Calculated properties

Within PBEsol, orthorhombic iron tetraboride (under biaxial strain of +1.5% in the (010) plane) is found to have a density of states within about 0.2 eV of the Fermi level of 0.316 states/eV per atom, an energy relative to the unstrained cell of 5.394 meV/atom and a mean in-plane stress, positive in tension of 8.097 GPa.